First-principles data

Q: What does PET-OMat-S (machine-learned potential) give for MnFe3Pt2Pd2 (Pmmm, #47)?
A: The lowest zone-centre optic mode frequency (negative when imaginary) is 82.00 1/cm.

Task: estimate the PBE+D3(BJ) result for LiAlBr4 (P-4m2) (remark: doubtful: the cell is unstable against strain in DFT).
Answer: C11 -18.21 GPa, C12 115.1 GPa, C13 23.91 GPa, C33 29.80 GPa and C44 -348.4 GPa

Task: estimate the rVV10 result for WAg (Cmmm) (at 7.5 GPa).
Answer: volume 16.5 Å³/atom

Task: estimate the PBEsol result for Ga3PSb2 (Imm2, #44).
Answer: compression modulus 61 GPa